First-principles data

* AuGaSe2 [P3m1, no. 156]: SCAN density of states within about 0.2 eV of the Fermi level 0.268 states/eV per atom
* WMoS3Se, two-dimensional crystal, εyy = +1.6%, other strain components zero, y in-plane and ⊥ shortest lattice vector: Stillinger-Weber (force field) energy relative to the unstrained cell 2.605 meV/atom, uniaxial stress, positive in tension 1.773 N/m
* zinc blende AlP: DFT (PBEsol) computed band gap 1.45 eV [measured: band gap = 2.49 eV (zincblende, 0 K, indirect)]
* Ga2TeSe, sheet, +3% biaxial strain in its plane: DFT-LDA (remark: doubtful) ionization potential 5.92 eV
* MnCr2O4 [F-43m, no. 216], under biaxial strain of -2% in the (001) plane: DFT (PBEsol) net moment 0.86 μB per atom [measured: unstrained MnCr2O4 (phase not stated): saturation moment per atom = 0.171 μB (4.2 K, measured at 10 kOe)]
* SmSbTe [P4/nmm, no. 129], under biaxial strain of +1% in the (110) plane: MACE-MPA-0 (machine-learned potential) volume 30.0 Å³ per atom
* CoPt3Ni4Si8 [Pm]: DFT (PBE) energy of formation -0.55 eV per atom
* NaLiNb2O6 [R3, no. 146]: DFT (PBEsol) mean electron mass 1.44 electron masses
* Pb5STe4 [I4/mmm, no. 139]: GFN1-xTB (tight binding) (remark: without LO-TO splitting) top optical phonon 263 cm⁻¹
* SnSiGe8C2 [Cm, no. 8], under biaxial strain of -1.6% in the (010) plane: DFT (PBE) density of states within about 0.4 eV of the Fermi level 0.096 states/eV per atom
* zinc-blende GaSb [F-43m]: r2SCAN meta-GGA volume 28.9 Å³ per atom
* In4GaAlP6 [P3m1, no. 156]: PET-OMAD-S (machine-learned potential) elastic constant C44 28.25 GPa, Poisson's ratio (Hill average) 0.294, Vickers hardness (empirical estimate) 5.023 GPa, longitudinal speed of sound in a polycrystal 5.126 km/s, transverse speed of sound in a polycrystal 2.770 km/s, elastic Debye temperature 320.5 K
* CoNiO2 [P2/m, no. 10]: DFT-LDA lattice constant a 3.000 Å, lattice constant b 2.765 Å, lattice constant c 4.098 Å, density 7.309 g/cm³, mean distance to the nearest neighbour 2.040 Å, β of the conventional cell 90.04 °
* GaAlP2 [Pmn21, no. 31], under biaxial strain of -3% in the (001) plane: DFT (PBE) volume 20.4 Å³ per atom
* half-Heusler TaFeSb [F-43m]: DFT (PBE) static permittivity 36.8
* MgSiS3, two-dimensional crystal: r2SCAN meta-GGA (remark: doubtful) work function 4.87 eV